Calculated properties

amorphous oxide of Ga and Zn in the atomic ratio 5:1, Ga atom (bonded to 5 O; 3.93 Å from the defect) at an O vacancy (charge 0; the missing O was bonded to 3 Ga; nearest metals Ga at 1.5 Å, Ga at 1.7 Å, Ga at 2.4 Å, Ga at 3.1 Å and Ga at 3.4 Å) by r2SCAN (remark: such values missed their lab check; a learned potential made the glass) -> ⁷¹Ga NMR quadrupolar coupling parameter C_Q -27.5 MHz, electric-field-gradient (EFG) asymmetry η 0.10